First-principles data

An O atom (of a hydroxyl; neighbours Zn at 2.05 Å (which has 5 O), In at 2.21 Å (5 O), In at 2.37 Å (6 O); H at 0.981 Å; 0.98 Å from the defect) at interstitial H (charge +1; as a hydroxyl; nearest metals In at 2.6 Å, In at 2.6 Å, Zn at 2.8 Å, In at 2.8 Å and Zn at 3.0 Å) in amorphous InGaZnO4 of low density (4.75 g/cm³) was studied in r²SCAN (remark: not checked against measurements; a learned potential made the glass; without the cell's charged background, about 0.2 eV higher per unit of positive charge; with the core hole its sign may differ), where its initial-state O 1s binding energy relative to the average for oxygen in the defect-free film equals 0.74 eV and its initial-state ΔBE(O 1s) vs. the same atom without the defect equals 1.00 eV.